Simulation summary

CaIn₃Bi₂ (C2/c, No. 15), (001) facet, 13.2 Å film; hybrid DFT (HSE06); theoretical band gap: 0.00 eV
BaSr₂RuO₅ (Imm2, No. 44); DFT (PBEsol); theoretical band gap: 0.00 eV
Rb₃RhH₆ (Fm3̄m, No. 225); r²SCAN+rVV10; theoretical band gap: 3.35 eV
HfNb₂TiO₈ (Imm2, No. 44), (100) facet, 10.1 Å film; hybrid DFT (HSE06); theoretical band gap: 0.00 eV
PoSbBr (P3m1, No. 156); DFT (LDA) (remark: doubtful: the gap is so narrow that the bands may be crossed or inverted); theoretical band gap: 0.05 eV
Fe₄Al₃ (I4/mmm, No. 139); hybrid DFT (HSE06); theoretical band gap: 0.00 eV
TbGa₂ (P6/mmm, No. 191); hybrid DFT (HSE06); theoretical band gap: 0.00 eV
TiTa₂Ru₄Al (P4/mmm, No. 123), (110) facet, 4.4 Å film; HSEsol; theoretical band gap: 0.00 eV